Simulation summary

crystal, case, theory, remark, result
"slab model of the orthorhombic Pca21 Hf0.5Zr0.5O2 (011) surface (free-standing, 8 cation layers)", "c-axis polarization, plane-by-plane Hf/Zr alternation, 1×2 surface supercell, 1 extra O²⁻ on the positive surface and as many missing from the negative surface per 75 Å²", one-shot HSE06 on r²SCAN+rVV10 orbitals and geometries, "not checked against measurements; rough, as the bare film leaves this phase", "reaction energy per pair of charges placed on the surfaces, relative to the clean slab (negative if favourable) 2.706 eV"
a free-standing (111) film of 5 cation layers cut from polar orthorhombic (Pca21) ZrO2, "polar axis c, with 3 H2O taken up on each face per 46 Å² cell", r²SCAN+rVV10, this method missed its lab check; includes the effect of the field from its faces' net charge, reaction energy per H2O taken up by the bare film (negative if exothermic) -1.396 eV
"slab model of the orthorhombic Pca21 HfO2 (001) surface (free-standing, 6 cation layers)", "polar c axis, 1×2 supercell, 1 F⁻ adsorbed on the positive surface and as many O replaced by F on the negative surface per 52 Å² cell", r²SCAN+rVV10, "not checked against measurements; includes the effect of the field from its faces' net charge; rough, as the bare film leaves this phase", "energy change relative to the clean slab per surface charge pair added, with HF uptake and H2O release (negative if favourable) -0.292 eV"
free-standing (0001) film of 4 cation layers cut from hexagonal (P-3m1) La2O3, "indices based on a 3.9 × 3.9 × 6.1 Å unit cell, 2×2 supercell, coverage of 7 H2O per 53 Å² on each side", one-shot HSE06 on r²SCAN+rVV10 orbitals and geometries, "the same calculation in r2SCAN+rVV10 missed its lab check; the film left that phase as it relaxed, and what it became depends on the search; the phase may yet survive in DFT", reaction energy per H2O taken up by the bare film (negative if exothermic) -0.921 eV
a free-standing (0001) film of 2 cation layers cut from wurtzite (P63mc) ZnO, "2×2 cell, with 2 × (OH⁻ added on the positive face and H⁺ added on the negative face) per 36 Å² cell", r²SCAN+rVV10, "not checked against measurements; rough, as the bare film leaves this phase", "adsorption energy ΔE_ads of H2O on the bare slab, normalized per pair of surface charges added (negative if stabilizing) -0.854 eV"